Calculated properties

According to r²SCAN, a free-standing (100) slab, 1.28 nm thick, of orthorhombic NiSi (Pnma) (20 atomic planes, both surfaces ending in Si 0.87 Å above the adjacent Ni plane as cut, ordered O overlayer adsorbed on the upper surface at 5.4 atoms nm⁻², current in the [010] direction at 300 K, from atomic-sphere projections) has a proportion of the total ballistic conductance G_bal in the oxygen adlayer of 1.7 %, a relative contribution of atomic layer 1 from the top (silicon) to the ballistic conductance of 0.9 %, a relative contribution of atomic layer 2 from the top (nickel) to the ballistic conductance of 11.4 %, a relative contribution of atomic layer 3 from the top (nickel) to the ballistic conductance of 5.9 %, a relative contribution of atomic layer 4 from the top (silicon) to the ballistic conductance of 2.2 % and a relative contribution of atomic layer 5 from the top (silicon) to the ballistic conductance of 1.4 %.
At the HISS + one-dimensional multiphonon theory with HSE06 coupling level, vanadium (V, which isn't a vacancy) on Y's site in cubic Y2O3 (Ia-3) (on the Y site with 6 O neighbours at a mean 2.28 Å, net spin 2 μB at charge 0 and 3 μB at charge -1) (remark: such values missed their lab check badly, and real capture can be far faster) shows an electron capture cross section by direct multiphonon emission at 300 K for the defect in charge state 0 of 1.2e-15 cm².
At the optB86b-vdW on r2SCAN geometries level, Cd diffusing by the vacancy mechanism in cubic OsAl (Pm-3m) (substituting for Al, as a complex with a vacant Al site) (remark: the same calculation in r2SCAN missed its lab check; an upper bound) shows an activation energy of diffusion at a fixed vacancy concentration of 3.12 eV.
According to r2SCAN molecular dynamics, the silicon recoil atom in SiO2 (α-quartz type, PKA coordinated by 4 O, 180-atom supercell, 0 K, recoil direction [0.27 -1 0.73 -0.64], 49° from the direction to a bonded neighbor, impact parameter 1.2 Å with the O atom 3.3 Å ahead) has a peak displacement of the struck atom (32.6 eV recoil) of 3.51 Å, a peak displacement of the struck atom (35.7 eV recoil) of 3.76 Å, a peak displacement of the struck atom (42.8 eV recoil) of 5.39 Å, a peak displacement of the struck atom (51.4 eV recoil) of 6.58 Å, a peak displacement of the struck atom (56.3 eV recoil) of 7.17 Å and a peak displacement of the struck atom (61.6 eV recoil) of 8.32 Å.
According to binary-encounter-Bethe (BEB) theory on G0W0 levels//ωB97X-D3(BJ), gaseous PH2Cl (name: chlorophosphine) (remark: not checked against measurements) has a total electron-impact ionization cross section Q_ion(12 eV) of 0.282 Å², a total electron-impact ionization cross section Q_ion(15 eV) of 1.29 Å², a total electron-impact ionization cross section Q_ion(20 eV) of 3.32 Å², a total electron-impact ionization cross section Q_ion(30 eV) of 5.96 Å², a total electron-impact ionization cross section Q_ion(50 eV) of 7.78 Å² and a total electron-impact ionization cross section Q_ion(70 eV) of 7.95 Å².
According to r²SCAN, an O atom (bonded to 2 In and 2 Zn; 3.03 Å from the defect) at interstitial H (charge -1; as a hydroxyl; nearest metals Zn at 2.4 Å, Ga at 2.6 Å, Zn at 2.6 Å, Ga at 2.7 Å and Zn at 2.8 Å) in a-In–Ga–Zn–O with cation ratio In:Ga:Zn = 1:1:4 (remark: not checked against measurements; a learned potential made the glass; the structure isn't a minimum in HSE06; it may ionize in a larger cell; metals trap two of the electrons, and in HSE06 such forms are almost never as stable as charge +1; includes a lasting rearrangement of the glass; without the cell's charged background, about 0.2 eV higher per unit of positive charge; with the core hole its sign may differ) has an O 1s binding energy shift in the initial-state approximation, relative to the O mean in the pristine film of -0.02 eV and an O 1s BE shift (initial state only, same atom, defective minus pristine) of -0.13 eV.
At the LAK ΔSCF on r2SCAN geometries level, a Zn atom (neighbours O at 1.92, 1.94 and 1.95 Å; H at 1.65 Å; nearest metal In at 2.90 Å; 1.65 Å from the defect) at an O vacancy holding one H (charge +1; as H on metal; the missing O was bonded to 3 In and 1 Zn; nearest metals Zn at 1.8 Å, In at 2.2 Å, In at 2.3 Å, In at 2.8 Å and In at 2.9 Å) in amorphous indium-zinc oxide (1:1 In:Zn) (remark: not checked against measurements; a learned potential made the glass; without the cell's charged background, about 0.2 eV higher per unit of positive charge) shows a Zn 2p core-level shift (CLS) from the mean Zn binding energy in the pristine film of 0.46 eV.
According to LAK with a full core hole on r2SCAN geometries, an O atom (neighbours In at 2.10 Å (which has 4 O), In at 2.11 Å (5 O), In at 2.17 Å (5 O); 1.89 Å from the defect) at an O vacancy (charge +2; the missing O was bonded to 2 In and 1 Zn; nearest metals In at 2.4 Å, Zn at 2.6 Å, In at 2.8 Å, In at 3.0 Å and In at 3.1 Å) in amorphous indium-zinc oxide (2:1 In:Zn) (remark: such values missed their lab check; a learned potential made the glass) has an O K-edge onset energy relative to that of the same atom in the defect-free cell of -0.34 eV and a ΔE_centroid (O K-edge XAS, relative to the same atom without the defect) of 0.02 eV.
At the RPBE on rescaled r2SCAN geometries level, the Ru_Mo–S_Mo defect pair in cubic Mo (Im-3m) (supercell with 108 lattice sites) (remark: the same calculation in r2SCAN missed its lab check on indium's pairs in Cu and Ag) shows a binding energy (most stable structure identified, positive for attraction and negative for repulsion) of 0.323 eV.
At the r²SCAN level, Pt on Zn's site in wurtzite ZnO (P63mc) (in its lowest form at each charge) (remark: the spin is unsure; not checked against measurements) shows a V_rel (q = 0) of 8.2 Å³, a slope of the defect formation energy versus biaxial strain in the (001) plane (tensile positive) for charge state 0 of -200 meV/%, a dE_f/dε for uniaxial stress ∥ [100] (ε > 0 in tension, q = 0, min. over orientations) of -104 meV/% and a strain derivative of the defect formation energy for uniaxial stress along [100] (tensile strain positive), charge state 0, maximum over defect orientations of -27 meV/%.
At the HISS level, an interstitial Ta atom (Ta(i)) in GaAs (net magnetization 3 μB (q = +2), 2 μB (q = +1)) (remark: from an extrapolated curve; such barriers missed their lab check, and real ones can be far lower) shows a ΔEb for electron capture, q = +2 (classical, from potential energy curves along the configuration coordinate) of 0.23 eV.
According to PBE0-D3(BJ) on r2SCAN+rVV10 geometries, the reaction Se-Se + HBr → Se-Br + H-Se of one molecule with one Se-Se bond in amorphous GeSe2 (at one 2.41 Å bond picked for a low transition state, with the attacked Se bonded to 1 Ge and 1 Se, and the leaving Se to 1 Ge and 1 Se at an angle of 86° to the bond) (remark: a learned potential made the glass) has a calculated gamma-point energy gap of the simulation cell before exposure to the molecule of 2.59 eV, a calculated cell bandgap at the Γ point with the molecule adjacent, prior to reaction of 2.58 eV, a calculated supercell bandgap at the Γ point in the transition state of 2.56 eV and a calculated Γ-point band gap of the product supercell of 2.57 eV.
At the HSE06 on r2SCAN+rVV10 geometries level, zinc-blende-type AlN alloyed with Nd at a cation fraction of 4.17% (cell and ions relaxed to zero stress, single Al46Nd2N48 SQS cell) (remark: this method missed its lab check; 4f levels left out) shows a calculated band gap (counting any defect levels) of 4.18 eV.
At the r2SCAN+rVV10 level, the reaction O-H* + WCl5 → O-WCl4* + HCl (first ligand exchange) on hydroxylated m-HfO2(-111) with 2.3 terminal and 2.3 bridging OH groups per nm² (1.31 nm² slab cell) (remark: not checked against measurements; other bonds change too) shows an energy of adsorption before reaction, with negative values for bound states of -3.36 eV.
At the HSE06 on r2SCAN geometries level, an H atom (neighbours Zn at 1.65 Å (which has 3 O), Zn at 1.69 Å (3 O); nearest O at 2.43 and 2.76 Å) at an O vacancy holding one H (charge -1; as H on metal; the missing O was bonded to 2 In and 2 Zn; nearest metals In at 2.0 Å, Zn at 2.0 Å, In at 2.1 Å, Zn at 2.3 Å and Ga at 3.4 Å) in amorphous In-Ga-Zn oxide (In:Ga:Zn = 2:1:2) (remark: such values missed their lab check, which had only other elements; a learned potential made the glass; it may ionize in a larger cell; metals trap two of the electrons, and in HSE06 such forms are almost never as stable as charge +1) shows a ²H NMR quadrupolar coupling parameter C_Q of 0.075 MHz and an EFG asymmetry parameter η of 0.24.
At the RPBE//rev-vdW-DF2 level, adsorbed Al(CH2CHCH2)I2 on Al-terminated Ni2Al3(10-11) (remark: the same calculation in rev-vdW-DF2 missed its lab check on binding energies) shows a Gibbs adsorption energy within the harmonic approximation at 200 °C and 10 Pa of -0.46 eV, a Gibbs adsorption energy within the harmonic approximation at 300 °C and 10 Pa of -0.14 eV and a Gibbs adsorption energy within the harmonic approximation at 400 °C and 10 Pa of 0.17 eV.
At the r2SCAN ΔSCF on HSE06 geometries level, an O atom (bonded to 2 Zr at 2.01 to 2.25 Å and 1 Hf at 2.08 Å; 2.4 Å from the defect's centre; 3.1 Å into the orthorhombic Hf0.5Zr0.5O2 from the interface) at an O vacancy (charge +2; 4.5 Å into the orthorhombic Hf0.5Zr0.5O2 from the interface) in a stack of orthorhombic Hf0.5Zr0.5O2(100)/amorphous SiO2 stack (remark: atoms' shifts narrowly missed their lab check; one small model of the interface; the alloy is an ordered stand-in; includes a wider rearrangement of the stack) shows an O 1s core-level shift vs. the average line in pristine orthorhombic Hf0.5Zr0.5O2 of 0.13 eV.
According to PBE0-D3(BJ)/SMD//B3LYP-D4, the aqueous-phase reaction of NH2O⁻ with the hydrogen-terminated Si10 cage that cleaves the Si(OH)-Si bond at a corner representing the (111) surface (3 additional explicit water molecules, 1 M etchant, associative mechanism) (remark: this method missed its lab check) has a free energy of the pre-reaction complex with respect to the isolated reactants at 25 °C of -28.9 kJ/mol, a free energy of TS1 (Si–O formation with H transfer) relative to the isolated reactants at 25 °C of 9.6 kJ/mol, a Gibbs free energy of the first intermediate (adduct) relative to the separated reactants at 25 °C of -2.6 kJ/mol, a Gibbs free energy of the second intermediate (bond cleaved, new group on the central atom) relative to the separated reactants at 25 °C of 1.0 kJ/mol, a free energy of the H-transfer transition state TS3 relative to the isolated reactants at 25 °C of 19.4 kJ/mol and a G(product complex) − G(separated reactants) at 25 °C of -60.0 kJ/mol.
According to GGA-PBEsol, the band of the Si-O stretch of OH bonded to Mo and Si (2 modes per cell) at the reacting site after the step O-H* + MoO2Cl2 → O-MoO2Cl* + HCl on 4H-SiC(0001) with 1 ML of OH atop the surface Si atoms (lateral cell size 1.0 nm²) (remark: not checked against measurements; an idealized termination; the product may have lower forms; rough, from few k-points) has an absolute IR intensity A per cell (E ∥ surface, both directions summed) of 130 km/mol.
At the HSE06+rVV10 on r2SCAN+rVV10 geometries level, one Sr atom on free-standing monolayer 1T-PtS2 with two S vacancies, one in each face and as close as they can be (remark: the same calculation in r2SCAN+rVV10 missed its lab check; the empty opening is metastable) shows a binding strength at the deepest site, measured from the isolated atom (positive if bound) of 5.21 eV, a saddle-point energy for permeation relative to the free atom of -2.79 eV, a ΔE_min (ref. adatom on pristine sheet) of -2.31 eV and an energy of the penetration transition state referenced to the adatom on the pristine sheet of 0.10 eV.
At the HSE06 ΔSCF level, a Si atom (bonded to 4 N at 1.70 to 1.87 Å; 3.1 Å from the defect's centre; 2.3 Å into the amorphous Si3N4 from the interface at the Ga face (0001) of GaN) at an N dangling bond (backed by two Si) (charge +1; 3.6 Å into the amorphous Si3N4 from the interface at the Ga face (0001) of GaN) in a stack of Si3N4 on the polar faces of GaN (remark: atoms' shifts narrowly missed their lab check; one small model of the interface; the frozen core made Si's shifts 12% too large in test molecules) shows a defect-induced shift in the Si 2p binding energy of the same atom of 0.40 eV.
At the RPBE//rev-vdW-DF2 level, the reaction Co(EtCp)2* + H* → Co(EtCp)* + EtCpH* on Co(0001) (EtCpH: 1-ethylcyclopentadiene) (remark: this method puts whole depositions too far uphill) shows an energy of reaction with all species adsorbed separately of -0.29 eV.
According to r2SCAN on r2SCAN+rVV10 geometries, a surface Si atom (bonded to Si and Ge, and to O of the adsorbate; 0.7 Å below the adsorbate-free surface's top heavy atom) beside reacted N2O (split into N2 (with no bond to the surface) and O (on Si)) on pristine Si0.5Ge0.5(100) with buckled dimers in a p(2×2) arrangement (at a coverage of 0.82/nm²) (remark: one random arrangement of the alloy; other products may be lower) has a Q_Bader of Si (ground state) of 0.81 e.
At the r²SCAN level, an O atom (bonded to 1 In, 1 Ga and 1 Zn; 3.46 Å from the defect) at an O vacancy (charge 0; the missing O was bonded to 1 In, 1 Ga and 1 Zn; nearest metals Zn at 1.5 Å, In at 1.6 Å, Ga at 2.6 Å, Ga at 3.3 Å and In at 3.7 Å) in amorphous InGaZnO4 cooled from the melt at 3 K/ps (remark: not checked against measurements; a learned potential made the glass; with the core hole its sign may differ) shows an O 1s binding energy shift in the initial-state approximation, relative to the O mean in the pristine film of 0.32 eV and an O 1s BE shift (initial state only, same atom, defective minus pristine) of -0.20 eV.
According to HSE, H_i defect in amorphous In-Ti oxide, cation ratio In:Ti = 5:1 (remark: a learned potential made the glass; not checked against measurements; the RPA puts such levels lower in energy; single trapped electrons weren't searched, and may be lower in hybrids) has a s.d. across samples of the charge transition level (CTL) for +1/-1 (each charge at its own lowest-energy site, hydride-only data for charge -1) of 0.12 eV and a standard deviation across samples of the thermodynamic (+1/-1) transition level, each charge state at its most stable site of 0.04 eV.
According to HSE06 on r2SCAN geometries, a Ga atom (bonded to 4 O; 3.08 Å from the defect) at an O vacancy holding one H (charge +1; as H on metal; the missing O was bonded to 2 Ga and 1 Zn; nearest metals Ga at 1.7 Å, Zn at 2.0 Å, Ga at 2.5 Å, Zn at 2.9 Å and Ga at 3.1 Å) in amorphous gallium-zinc oxide (2:1 Ga:Zn) (remark: such values missed their lab check; a learned potential made the glass; includes a lasting rearrangement of the glass; the sign means little, as η is near 1) has a C_Q (e²qQ/h) of ⁷¹Ga of 10.4 MHz.
According to rev-vdW-DF2, AlCpCl2 adsorbed on Al-terminated NiAl(100) (remark: an adsorbate's ring lies on the surface, and has nearly left its metal; some starts fell apart, so it may be short-lived) has an adsorption-induced change in zero-point energy of -0.09 eV, a q_ads (Bader) of -2.92 e, a Δφ on adsorption at 1.0 nm² per adsorbate of 0.85 eV and a highest-frequency harmonic mode of the adsorbate of 2951 cm-1.
At the r²SCAN level, an O atom (bonded to 1 In, 1 Ga and 1 Zn; 2.95 Å from the defect) at an O vacancy (charge 0; the missing O was bonded to 2 In and 2 Zn; nearest metals In at 1.8 Å, In at 1.9 Å, Zn at 2.0 Å, Zn at 2.6 Å and Ga at 3.7 Å) in amorphous In-Ga-Zn oxide (In:Ga:Zn = 5:1:6) (remark: not checked against measurements; a learned potential made the glass; with the core hole its sign may differ) shows an O 1s binding energy shift in the initial-state approximation, relative to the O mean in the pristine film of 0.51 eV and an O 1s BE shift (initial state only, same atom, defective minus pristine) of 0.24 eV.
According to LAK on r2SCAN geometries, an O atom (bonded to 2 Ga and 1 Zn; 3.54 Å from the defect) at interstitial H (charge -1; as H on metal; nearest metals Zn at 1.7 Å, Zn at 1.7 Å, Zn at 2.6 Å, Ga at 2.7 Å and Zn at 2.7 Å) in amorphous gallium-zinc oxide (1:2 Ga:Zn) (remark: such values missed their lab check; a learned potential made the glass; usually not the lowest form at this charge) has a ¹⁷O quadrupolar coupling constant C_Q of 4.39 MHz.
According to r²SCAN, an Al interstitial (Al(i)) in alpha-Al2O3 (spin-polarized, total moment 0 μB at charge state +1 and 1 μB at charge state 0, not the lowest-energy structure but a metastable one at charge state +1) (remark: a lower electronic state was found; such energies were too low in their lab check) has a Franck-Condon photoionization energy for electron release from charge 0 of 3.18 eV and a vertical PL energy, valence band hole captured by the defect at q = 0 of 3.97 eV.
According to optB88-vdW//rev-vdW-DF2, Al(CH3)I2* → Al(CH3)I* + I* on η2-CuAl(001) (Al/Cu-terminated, axis convention b < c < a) (remark: the same calculation in rev-vdW-DF2 missed its lab check; the saddle has no imaginary mode on a rigid slab) has an activation energy (Ea) relative to the adsorbed reactant state of 0.34 eV and a saddle-point energy with respect to the gaseous reactant of -2.03 eV.
At the HSE level, a P-on-Si substitution (P(Si)) in zircon (ZrSiO4) (spin-polarized, total moment 1 μB at charge state 0 and 0 μB at charge state -1, not the lowest-energy structure but a metastable one at charge state 0) (remark: one charge is never the lowest (negative U); it has rearranged away from the named sites; one vibration describes it poorly; such barriers missed their lab check, and real ones can be far lower) shows a ΔEb for electron capture, q = 0 (classical, from potential energy curves along the configuration coordinate) of 0.06 eV, an electron capture barrier from Marcus theory (initial charge state 0) of 0.04 eV, a classical hole capture barrier at charge -1 from the configuration coordinate diagram of 1.23 eV and a ΔEb for h⁺ capture (Marcus), initial charge state -1 of 0.44 eV.